Calculated properties

When the La_Zr–N_O complex in monoclinic ZrO₂ (charge state 0, 4-fold coordinated O site, C1 symmetry) is calculated with HSE06 at r2SCAN's lattice, the nitrogen–oxygen bond distance in the defect center is 1.487 Å.